Calculated properties

HSE06 gives ordered In0.5Ga0.5P0.625As0.375 (space group Cm) a calculated Eg^dir of 1.096 eV.

rSCAN predicts that YIn2N3 (space group Immm) ((001) biaxial strain, ε∥ = +1.6%, ε⊥ = 0) has a calculated Eg^dir of 0.777 eV.

LDA gives zirconium orthosilicate (space group F-43m) a calculated Eg^dir of 4.848 eV.

PBE+D3(BJ) gives HfZrSnS6 (space group P3m1) ((0001) biaxial strain, ε∥ = +2%, ε⊥ = 0) a calculated Eg^dir of 1.413 eV.

PBEsol gives SiAs2O7 (space group P63/m) (in the unit cell of SiP2O7) a calculated Eg^dir of 3.591 eV.

PBE gives a two-dimensional structure of ordered W0.5Mo0.5Se2 (in-plane strain: +1%, biaxial) a calculated Eg^dir of 1.358 eV.

GW (G0W0@PBE) predicts that Ni2In-type rubidium sulphide (space group P63/mmc) has a calculated Eg^dir of 3.639 eV.

PBEsol gives MgCdSnGeO6 (space group R3) (-2% uniaxial strain along [1-100]) a calculated Eg^dir of 1.669 eV.

PBEsol gives MgCdSSe (space group Pmm2) a calculated Eg^dir of 1.440 eV.

GFN1-xTB (tight binding) gives B4SbN3 (space group P-43m) a calculated Eg^dir of 1.103 eV.

r2SCAN+D3(BJ) gives orthorhombic silicon diselenide (space group Ibam) (-1.5% biaxial strain parallel to (100)) a calculated Eg^dir of 2.207 eV.

revPBE+SOC gives CaMg2PBi (space group P3m1) a calculated Eg^dir of 0.249 eV.